When ZnTe (space group F-43m) doped with Br to 1.1×10²¹ cm⁻³ (6.25% substitution of Te) (periodic array of neutral dopants, at the undoped r2SCAN+rVV10 lattice) is calculated with DFT-r2SCAN (remark: not checked against measurements; rough, as the carriers share unlike valleys), the mean linear eigenstrain of the cell is 0.209 %, the Δa/a per unit doping concentration is 1.88 Å³ and the calculated lattice-strain contribution to the doping-induced band gap change is -0.032 eV.